CdHg2Te3 in Cmc2_1, orthorhombic by PBEsol+D3(BJ) (remark: doubtful: it includes the strain energy of another functional's geometry) => formation energy per atom -0.12 eV atom⁻¹
Ni3Cu7 (010) in C2/m, monoclinic, 7.1 Å thick film by MS-PBEl => work function φ 4.60 eV
MgAg2GeSe4 in I-4, (100) surface, 11.9 Å film by HISS => IP 6.97 eV
Ta4NbV3C8 in Pmm2, orthorhombic, neutral C vacancy (Vac_C) (site 3 of 6), relative to the pure elements, supercell of 32 atoms by SOGGA (remark: doubtful: it includes the strain energy of another functional's geometry) => defect formation energy 0.15 eV
In3Te4 in R-3m, rhombohedral, Gd replacing In (GdIn) (site 1 of 2), on 1 of 12 sublattice sites by r²SCAN+D3(BJ) (remark: doubtful) => N(E) within ~0.4 eV of EF 0.242 states/eV per atom
Sc4ZnC2Bi in P-6m2 by MACE-MPA-0 (machine-learned potential) => volume 18.2 Å³ per atom
UPtIn in P-62m, hexagonal by DFT (PBEsol) => ρ 14.49 g/cm3, ⟨dNN⟩ 2.836 Å, lattice parameter along the a axis 7.257 Å, c lattice constant 4.130 Å, average distance between Pt and its 9 nearest neighbours 2.898 Å; vs lab value: a = 7.413 Å (Fe2P type)
Zr3AlS in Cmcm, orthorhombic, neutral native Al interstitial (Al_i), 30-site supercell by r²SCAN+SOC => N(E) within ~0.4 eV of EF 0.570 states/eV per atom
Na2LiRhH6 in Fm-3m, cubic, Mg replacing Li (MgLi), on 1 of 4 sublattice sites by r2SCAN meta-GGA (remark: doubtful) => net magnetic moment of the simulation cell (spin only) 0.481 Bohr magnetons, largest single-site spin moment (m_max) 0.074 Bohr magnetons
BaSn3S4 in Pm, Al substituting for Sn (site 3 of 3), 1 in 12 by MACE-MPA-0 (machine-learned potential) => ΔE_sub -0.47 eV
LaPtGe3 (110) in P2/m, monoclinic, 12.0 Å thick film by OFR2 => N(E) within ~0.2 eV of EF 0.382 states/eV per atom
Ca4Po3Te in Pm-3m, cubic by WC => mh* (harmonic average over directions) 0.238 mₑ